Simulation summary

At the r2SCAN level, CaY3Mg8 in P3m1 shows a D_calc of 2.62 g/cm³, a decomposition energy ΔEd (compound minus competing phases) of 8 meV per atom, a cohesion energy of 2.46 eV per atom and an electronic density of states at the Fermi level N(EF) of 0.76 per eV per atom. According to r2SCAN+rVV10, against HSE06's band edges, a Ca substitutional on In (Ca_In) in In₂Se₅ in C2/m, monoclinic has a donor ionization energy of 1.06 eV, an acceptor ionization energy of 0.48 eV, a deepest defect transition level, from the nearer of the VBM and CBM of 0.48 eV, a defect PL peak position of 0.98 eV and a classical capture barrier of 1.01 eV. According to r2SCAN, K2Pt(IO3)6 in R-3 has a computed E_gap of 2.9 eV. According to r2SCAN, the (11-23) surface of CdGa4As4S in R3m (remark: may be polar) has a surface energy γ of 0.8 J/m2.